When the V_Se⁰ defect (site 2 of 4) in TaW₂MoSe₈ [P6̄m2] (periodic cell with 36 atoms) is calculated with r2SCAN+rVV10, the electronic density of states near the Fermi level (within about 0.4 eV) is 0.214 states/eV per atom.
When PuRh₃ [R3̄m] is calculated with DFT (r2SCAN) (remark: doubtful: a missing or small moment may come from starting with too little spin, or none), the electronic density of states near the Fermi level (within about 0.4 eV) is 2.435 states/eV per atom.
We ran r2SCAN+D3(BJ) on HfTaV2S8 [P2/m] and found that its average volume per atom is 19.4 A^3/atom.
We ran hybrid DFT (HSE06) on the As_P⁰ defect (site 2 of 4) in In₅GaP₄As₂ [P3m1] (36-atom supercell, elemental reference states) (remark: doubtful: it includes the strain energy of another functional's geometry) and found that its E_f is -0.05 eV.
When a neutral C vacancy (site 2 of 5) in TiMo2Si2C5 [P3m1] (40-atom cell) is calculated with DFT (r2SCAN), the average outward displacement of the defect's nearest neighbors is -0.024 Å and the largest host-atom relaxation distance is 0.387 Å.
When Nb₂WVS₈ [Pmm2] is calculated with r2SCAN+D3(BJ) (remark: doubtful: a missing or small moment may come from starting with too little spin, or none), the electronic density of states near the Fermi level (within about 0.4 eV) is 0.560 states/eV per atom.
When the (11-20) surface of HgGa4P4Se [R3m] (5.8 Å film) is calculated with hybrid DFT (HSE06), the theoretical minimum direct energy gap is 1.452 eV.
When a neutral Au vacancy in CoAuAgSn2 [P3m1] (30-atom cell, from the pure elements) is calculated with SCAN (remark: doubtful: it includes the strain energy of another functional's geometry), the E_f is 0.65 eV.
We ran HISS on the Zn_Sn defect in hexagonal Mn₃Sn [P6₃/mmc] (1-in-6 replacement) and found that its electronic density of states near the Fermi level (within about 0.4 eV) is 0.417 states/eV per atom, its spin polarisation near the Fermi level is -55.48 %, its net spin magnetisation per cell is 75.51 μB and its max. atomic spin moment ms is 4.307 μB.
When LaPtBN [P4/nmm] is calculated with DFT-PBEsol (remark: without LO-TO splitting), the highest phonon wavenumber at q = 0 (without LO–TO splitting) is 1061 cm^-1.
We ran SevenNet-0 (machine-learned potential) on the Re_Y defect in AlB2-type YB₂ (1-in-18 replacement) and found that its energy of substitution is 1.41 eV.
When the Hf_Zr defect (8-fold site) in Zr₅Ge₃O [P3̄1m] (1-in-30 replacement) is calculated with hybrid DFT (HSE06), the energy of substitution is 0.23 eV.
When the Cd_Al defect (12-fold site) in UFe₄Al₈ [C2/m] (1-in-16 replacement) is calculated with DFT-PBEsol, the electronic density of states near the Fermi level (within about 0.4 eV) is 0.993 states/eV per atom, the spin polarisation near the Fermi level is 21.48 %, the net spin magnetisation per cell is 13.25 μB and the max. atomic spin moment ms is 1.419 μB.
When a neutral Li vacancy in LiCuAl2Se4 [I-4] (64-atom cell, from the pure elements) is calculated with r2SCAN+D3(BJ) (remark: doubtful: it includes the strain energy of another functional's geometry), the E_f is 2.98 eV.
We ran hybrid DFT (HSE06) on the Zn_Cu defect in ordered CuGa₀.₅Al₀.₅S₂ [I4̄2m] (with 6.25% zinc) and found that its theoretical largest eigenvalue gap in the neighborhood of the Fermi level is 2.023 eV and its theoretical occupied-unoccupied gap is 0.000 eV.
We ran r2SCAN+D3(BJ) on the Te_Se⁰ defect (next to 3 Zr) in ordered Zr₀.₅Ti₀.₅SeTe [P3m1] (24-atom supercell, elemental reference states) and found that its E_f is 0.91 eV.
When a film, in (100) orientation, of CuNb₂O₆ (about 11 Å thick, orientation given in the ordered crystal's axes, with sulfur in place of the outermost oxygen) is calculated with DFT-PBEsol, the theoretical E_gap is 0.00 eV.
We ran PET-OMat-S (machine-learned potential) on Fe substituting for Hg in HgTe [F-43m] (1 in 16) and found that its energy of substitution is 0.90 eV.
When the Cd_Zn defect (site 3 of 6) in ZnSe [Cm] (1-in-18 replacement) is calculated with hybrid DFT (HSE06), the theoretical largest eigenvalue gap in the neighborhood of the Fermi level is 2.346 eV and the theoretical occupied-unoccupied gap is 2.346 eV. As measured, undoped ZnSe (phase not stated) has a band gap of 2.82 eV (direct, low temperature).
When the Re_Si defect in Cr3Si-type Mo₃Si (1-in-8 replacement) is calculated with MS-B86bl, the electronic density of states near the Fermi level (within about 0.4 eV) is 0.587 states/eV per atom.
When the Pt_Pd defect in a sheet of FePd₂O₆ (1-in-8 replacement) is calculated with DFT (r2SCAN) (remark: doubtful: the cells may be in different spin or electronic states, so their differences needn't come from the stated change), the lattice parameter a is 5.208 Å, the distance between the outermost atomic planes is 1.970 Å, the average nearest-neighbor distance at the 6-coordinate dopant site is 1.988 Å and the areal strain based on area per atom is -0.059 %.
When ordered Ta₀.₅Nb₁.₅SnO₆ [P1] is calculated with hybrid DFT (HSE06), the enthalpy of formation is -2.47 eV per atom.
When the Zn_Co defect in χ-WCo₃ (1-in-18 replacement) is calculated with DFT-PBEsol, the lattice parameter a is 5.068 Å, the lattice parameter c is 4.061 Å, the average nearest-neighbor distance at the 12-coordinate dopant site is 2.543 Å and the volumetric strain based on volume per atom is 1.025 %.
We ran MS1 on AlTaNbW₅ [Pm] (remark: doubtful: it includes the strain energy of another functional's geometry) and found that its ΔH_mix relative to AlTa₂W₅ (Pm) and AlNb₂W₅ (Pm) is 1.082 meV/atom.
When ordered AlAs₀.₅Sb₀.₅ [Pmc2₁] is calculated with DFT (r2SCAN), the enthalpy of formation is -0.42 eV per atom.
We ran optB88-vdW on Ti8Cd3Cu [C2/m] and found that its electronic density of states near the Fermi level (within about 0.4 eV) is 0.877 states/eV per atom.
When the Ti_In defect in wurtzite InP [P6₃mc] (1-in-24 replacement) is calculated with r2SCAN+rVV10, the net spin magnetisation per cell is 1 μB and the max. atomic spin moment ms is 0.766 μB.
When the Si_S defect (site 3 of 3) in HfS₃ [P2₁/m] (1-in-24 replacement) is calculated with rVV10, the net spin magnetisation per cell is 2 μB and the max. atomic spin moment ms is 0.583 μB.
We ran DFT (r2SCAN) on the (010) surface of YScGe2 [Pmc21] (16.7 Å film) and found that its surface energy γ is 1.55 J/m^2.
When Co₄FeNi₃ [P6̄m2] is calculated with WC, the net magnetization is 1.37 μB per atom.
We ran r2SCAN+D3(BJ) on As substituting for Se (site 2 of 5) in Sn4S3Se5 [P3m1] (1 in 15) (remark: doubtful) and found that its energy of substitution is 1.82 eV.
When the (101̄0) Mg₂MnNi₃ surface [P6₃/mmc] (12.7-Å-thick slab) is calculated with PET-OMat-S (machine-learned potential), the surface energy γ is 1.55 J/m^2.